Calculated properties

Calculations on HfO2 (Pca2₁) doped with Ce at 12.5% of the cation sublattice (ε = 0% (biaxial), (111) film, Hf28Ce4O64 SQS supercell, uniform P reversal, oxygen moving across the cation planes via a Pbcm structure) with DFT (LDA) (remark: the same calculation in r2SCAN+rVV10 missed its lab check; real films switch at far lower fields) yield an intrinsic switching field from the maximum slope of the energy path, forward of 17.9 MV/cm and an intrinsic switching field from the maximum slope of the energy path, backward of 17.8 MV/cm.
With r2SCAN+rVV10, we obtain for polar orthorhombic (Pca21) ZrO2 with Se on 6.25% of the anion sites (stress-free, Zr32O60Se4 cell, uniform polarization reversal with oxygen crossing the cation planes, through Pbcm) (remark: this method missed its lab check; real films switch at far lower fields) an intrinsic switching field from the maximum slope of the energy path, forward of 11.1 MV/cm and an intrinsic switching field from the maximum slope of the energy path, backward of 11.1 MV/cm.
Calculations on Pca2₁ ZrO2 with 6.25% Ta on cation sites and 3.12% N on anion sites (σ = 0, Zr30Ta2O62N2 SQS (one configuration), homogeneous P reversal through P4_2/nmc) with DFT (LDA) (remark: the same calculation in r2SCAN+rVV10 missed its lab check; real films switch at far lower fields) yield an intrinsic switching field from the maximum slope of the energy path, forward of 10.6 MV/cm and an intrinsic switching field from the maximum slope of the energy path, backward of 11.5 MV/cm.
With DFT-PBEsol, we obtain for substoichiometric polar Pca2_1 ZrO2 with uncompensated oxygen vacancies occupying 1.56% of the O sublattice (Zr32O63 supercell of a (111) film at 0% biaxial strain, uniform switching path through the tetragonal structure) (remark: the same calculation in r2SCAN+rVV10 missed its lab check; real films switch at far lower fields) an intrinsic switching field from the maximum slope of the energy path, forward of 10.8 MV/cm and an intrinsic switching field from the maximum slope of the energy path, backward of 10.7 MV/cm.
Calculations on polar orthorhombic (Pca21) ZrO2 with Si on 3.12% of the cation sites and Sn on 3.12% of the cation sites (stress-free, one quasi-random Zr30SiSnO64 cell, uniform polarization reversal with the polar and spacer layers swapping roles) with DFT (LDA) (remark: the same calculation in r2SCAN+rVV10 missed its lab check; real films switch at far lower fields) yield an intrinsic switching field from the maximum slope of the energy path, forward of 7.3 MV/cm and an intrinsic switching field from the maximum slope of the energy path, backward of 8.5 MV/cm.
Calculations on HfO2 (polar orthorhombic Pca2₁) doped with Mg on 6.25% of the cation sublattice and charge-balanced by vacancies on 3.12% of O sites (ε = +2% (biaxial), (111) film, Hf30Mg2O62 SQS supercell, uniform P reversal, oxygen moving across the cation planes via a Pbcm structure) with DFT-PBEsol (remark: the same calculation in r2SCAN+rVV10 missed its lab check; real films switch at far lower fields) yield an intrinsic switching field from the maximum slope of the energy path, forward of 23.1 MV/cm and an intrinsic switching field from the maximum slope of the energy path, backward of 17.0 MV/cm.
Calculations on polar orthorhombic (Pca21) Hf0.5Zr0.5O2 with Y on 12.5% of the cation sites and Mo on 6.25% of the cation sites (fully relaxed, one Hf13Zr13Y4Mo2O64 SQS, uniform shift-across (SA) switching path through Pbcm, O passing through the cation planes) with DFT (r2SCAN) (remark: the same calculation in r2SCAN+rVV10 missed its lab check; real films switch at far lower fields) yield an intrinsic switching field from the maximum slope of the energy path, forward of 18.0 MV/cm and an intrinsic switching field from the maximum slope of the energy path, backward of 18.0 MV/cm.
With DFT (LDA), we obtain for Pca2₁ ZrO2 with 3.12% Al on cation sites and 1.56% Cl on anion sites (fully relaxed, one Zr31AlO63Cl SQS, uniform shift-across (SA) switching path through Pbcm, O passing through the cation planes) (remark: the same calculation in r2SCAN+rVV10 missed its lab check; real films switch at far lower fields) an intrinsic switching field from the maximum slope of the energy path, forward of 13.0 MV/cm and an intrinsic switching field from the maximum slope of the energy path, backward of 13.0 MV/cm.
With DFT (LDA), we obtain for HfO2 (polar orthorhombic Pca2₁) doped with Gd on 12.5% of the cation sublattice and charge-balanced by vacancies on 3.12% of O sites (ε = -2% (biaxial), (111) film, Hf28Gd4O62 SQS supercell, uniform P reversal, oxygen moving across the cation planes via a Pbcm structure) (remark: the same calculation in r2SCAN+rVV10 missed its lab check; real films switch at far lower fields) an intrinsic switching field from the maximum slope of the energy path, forward of 23.2 MV/cm and an intrinsic switching field from the maximum slope of the energy path, backward of 27.3 MV/cm.
Calculations on polar orthorhombic (Pca21) HfO2 with Si on 3.12% of the cation sites and Ti on 3.12% of the cation sites (stress-free, one quasi-random Hf30SiTiO64 cell, uniform polarization reversal with oxygen crossing the cation planes, through Pbcm) with DFT-PBEsol (remark: the same calculation in r2SCAN+rVV10 missed its lab check; real films switch at far lower fields) yield an intrinsic switching field from the maximum slope of the energy path, forward of 17.7 MV/cm and an intrinsic switching field from the maximum slope of the energy path, backward of 20.2 MV/cm.
With r2SCAN+rVV10, we obtain for polar orthorhombic (Pca21) ZrO2 with Al on 12.5% of the cation sites and compensating vacancies on 3.12% of the O sites, with the dopants filling adjacent cation planes in turn, normal to the polar phase's b axis (Zr28Al4O62 cell at zero stress, coherent polarization reversal along the Pbcm pathway, O ions moving across the cation planes) (remark: this method missed its lab check; the polar phase is strongly distorted; includes an atom's hop to another site; real films switch at far lower fields) an intrinsic switching field from the maximum slope of the energy path, forward of 16.5 MV/cm and an intrinsic switching field from the maximum slope of the energy path, backward of 19.5 MV/cm.
With DFT-PBEsol, we obtain for polar orthorhombic (Pca21) ZrO2 with Mg on 3.12% of the cation sites and Nb on 6.25% of the cation sites (fully relaxed, one Zr29Nb2MgO64 SQS, uniform shift-across (SA) switching path through Pbcm, O passing through the cation planes) (remark: the same calculation in r2SCAN+rVV10 missed its lab check; real films switch at far lower fields) an intrinsic switching field from the maximum slope of the energy path, forward of 13.9 MV/cm and an intrinsic switching field from the maximum slope of the energy path, backward of 14.0 MV/cm.